DFT results

crystal; space group; case; method; remark; result
Ru(0001) with O adatoms occupying 25% of the hcp hollow sites in a (2×2) array; -; bis(cyclopentadienyl)ruthenium adsorbed, 1.01 nm² supercell, gas pressure 10 Pa; transition-state theory on r2SCAN+rVV10; not checked against measurements; log10 of the equilibrium fractional coverage by the intact molecule, ignoring reactions (250 °C) -2.4
CF₂/a-SiO₂ (2.1 OSiMe3 nm⁻², 2.1 OH nm⁻²); -; adsorbed as the whole molecule, 0.69 per square nanometre; HSE06-D3//r2SCAN+rVV10; "not checked against measurements; one small patch, and a learned potential made the glass; the surface is metastable, as it has a lower form; at best metastable, as a reacted form is lower in r2SCAN+rVV10"; adsorption energy (negative if bound) -0.25 eV
magnesium aluminate spinel; -; Hf substitutional on Al; DD-RSH-CAM; "a lower state may be missing; this method missed its lab check on levels"; emission width at 300 K (hole capture at charge 0) 0.81 eV
single gas-phase pair of neutral C and Tl atoms; -; most stable electronic state found, E = 0 for the dissociated atoms; scalar-relativistic r2SCAN; "not checked against measurements; lacks spin-orbit coupling, which matters here"; "interaction energy (1.4 Å apart) 7.660 eV; interaction energy (1.5 Å apart) 3.926 eV; interaction energy (1.6 Å apart) 1.579 eV; interaction energy (1.8 Å apart) -1.261 eV; interaction energy (2 Å apart) -2.523 eV"
clean (111) surface of iridium; -; Cl atom (bonded to 3 Ir of the surface) of reacted SiHCl3 (split into Cl2Si (on Ir), H (on Ir) and Cl (on Ir)), at a coverage of 0.98/nm²; RPBE ΔSCF on r2SCAN+rVV10 geometries; "not checked against measurements; other products may be lower"; core-level Cl 2p3/2 binding-energy shift (relative to Cl bonded to Si in gaseous SiHCl3, after adding the adsorbate-free surface's work function) -2.30 eV
an O vacancy with 2 N in place of 2 O beside it near the interface of amorphous HfO2 on amorphous In2O3; -; 2.4 Å into the amorphous In2O3 from interface 1; TASK; "one site in one model; a metastable level in HSE06; the glass itself may hold the carrier; a nearby site is lower; a lower state of another sort isn't counted; the same calculation in HSE06 missed its lab check"; transition level above valence band of amorphous In2O3 (+2/+1) 0.65 eV
C on Si's site near the interface of nitrided SiO2 on the polar faces of 4H-SiC; -; 5.8 Å into the 4H-SiC from interface 1, the Si face, (0001), of 4H-SiC against nitrided SiO2, at a site bonded to 4 C; HISS; "one site in one model; one charge is only metastable; the same calculation in HSE06 missed its lab check"; "transition level above valence band of 4H-SiC (+2/+1) -0.35 eV; transition level above valence band of 4H-SiC (0/-1) 3.78 eV; transition level above valence band of 4H-SiC (0/-2) 3.80 eV; transition level above valence band of 4H-SiC (-1/-2) 3.82 eV"
ZrO2; P42/nmc; W on Zr's site; r2SCAN meta-GGA; -; "Bader charge of the W atom (defect charge +2) 3.15 e; Bader charge of the W atom (defect charge +1) 2.81 e; Bader charge of the W atom (defect charge 0) 2.45 e; Bader charge of the W atom (defect charge -4) 1.01 e"
bixbyite indium oxide; -; Geᵢ diffusion, path: the lowest for long-range travel, charge +4; r2SCAN meta-GGA; "depends on the cell's size; a rival form or path lies close; not checked against measurements"; "migration volume (positive if pressure raises the barrier) -4.2 Å³; slope of the migration barrier with tensile biaxial strain in the (001) plane (minimum over orientations) -170 meV/%; slope of the migration barrier with tensile biaxial strain in the (001) plane (maximum over orientations) 191 meV/%; slope of the migration barrier with tensile strain under uniaxial stress along [110] (minimum over orientations) -100 meV/%; slope of the migration barrier with tensile strain under uniaxial stress along [110] (maximum over orientations) 198 meV/%"
metal-insulator-metal stack (amorphous Al₂O₃, Mo(110) electrodes, O excess of 6.2 atoms/nm²); -; "Al atom (bonded to 3 O at 1.76 to 1.81 Å and 1 N at 1.87 Å; bonded to the added N; 3.1 Å into the amorphous Al2O3 from the electrode's outer plane) at interstitial N (1.3 Å outside the electrode's outer plane) in a stack"; r2SCAN ΔSCF; "atoms' shifts narrowly missed their lab check; one small model of the interface; the stack has a lower, rebuilt form; includes a wider rearrangement of the stack; the shift's zero is unsure by a few tenths of an eV; the frozen core made Al's shifts 12% off in test molecules"; core-level Al 2p binding-energy shift (relative to the mean line 3 to 5.5 Å from the metal in the amorphous Al2O3 without the defect) -1.10 eV
gas-phase dissociative ionization e⁻ + Hf(NH2)2(NMe2)2 → Hf(NH2)(NMe2)2⁺ + NH2 + 2 e⁻; -; -; ωB97M-V//ωB97X-D3(BJ); not checked against measurements; thermochemical threshold energy at 0 K 10.06 eV
W surface vacancy on bcc W(310); -; without surface reconstruction; r2SCAN + transition-state theory with r2SCAN vibrations; this method missed its lab check on pure metals' adatoms; "log10 of the defect's own diffusion coefficient in cm²/s at 300 °C (along [001]) -20.4; log10 of the surface mass-transport diffusivity δD in cm³/s at 100 °C (along [001]) -42.2; log10 of the surface mass-transport diffusivity δD in cm³/s at 300 °C (along [001]) -31.0; log10 of the surface mass-transport diffusivity δD in cm³/s at 400 °C (along [001]) -27.9"